## ordered SnPtS2Te1.5Se0.5, ultrathin sheet, +1.5% uniaxial strain along the shortest lattice vector
PBEsol results
in-plane transverse strain: -0.353 %

## Mo2ReS5Se, ultrathin sheet, -2% uniaxial strain along the shortest lattice vector
PBEsol results
in-plane transverse strain: 0.391 %

## MoTe2, sheet, +1.5% uniaxial strain in its plane, at right angles to a shortest lattice vector
PBE results
in-plane transverse strain: -1.212 %

## W2SeTe3, sheet, +1.5% uniaxial strain in its plane, at right angles to a shortest lattice vector
PBE results
in-plane transverse strain: -0.242 %

## HfNbS4, sheet, +2.4% uniaxial strain along a shortest lattice vector
PBEsol results
in-plane transverse strain: -0.469 %

## ordered Zr0.5Ti0.5SSe, ultrathin sheet, in-plane uniaxial ε = +1%, ⊥ shortest lattice translation
PBEsol results
in-plane transverse strain: -0.193 %

## V2MoReS8, sheet, +3% uniaxial strain in its plane, at right angles to a shortest lattice vector
PBE results
in-plane transverse strain: -0.629 %

## ordered Sn0.5Ge0.5SSe, ultrathin sheet, -2% uniaxial strain along the shortest lattice vector
r2SCAN results
in-plane transverse strain: 0.512 %

## Hf2PtS5Se, ultrathin sheet, in-plane uniaxial ε = +2%, ⊥ shortest lattice translation
PBE results
in-plane transverse strain: -0.266 %

## WZrS4, ultrathin sheet, in-plane uniaxial ε = -1%, ⊥ shortest lattice translation
PBE results
in-plane transverse strain: 0.280 %

## ordered WSe1.5Te0.5, ultrathin sheet, in-plane uniaxial ε = -1.5%, ⊥ shortest lattice translation
PBEsol results
in-plane transverse strain: 0.263 %

## InTeI, ultrathin sheet, +3% uniaxial strain along the shortest lattice vector
PBE results
in-plane transverse strain: -0.794 %